amorphous SiO2 with 4.1 OH per nm², reaction O-H* + HfCl4 → O-HfCl3* + HCl at a full inhibitor layer of (dimethylamino)trimethylsilane (bound by SiMe3(NMe2) + H* → SiC3H9* + C2H7N; 2.8 per nm²), less one molecule per cell,, 1.45 nm² cell, gas at 10 Pa / transition-state theory on optB88-vdW//r²SCAN+rVV10 (remark: not checked against measurements; one patch of a glass that a learned potential made; the slab has a lower form; with estimated vibrations) / activation energy for reaction out of the adsorbed state from the Arrhenius equation at 250 °C 0.61 eV / common logarithm of the forward reaction rate coefficient (per second, from the adsorbed state) at 250 °C 7.2 / base-10 logarithm of the reverse rate coefficient in s⁻¹ at 250 °C 10.7 / Arrhenius activation energy for product desorption into the gas phase at 250 °C 0.38 eV / log10 of the first-order rate constant for desorption of the gaseous product in s⁻¹ at 250 °C 11.9 / log10 of the probability of reaction per gas-surface collision at 250 °C -1.0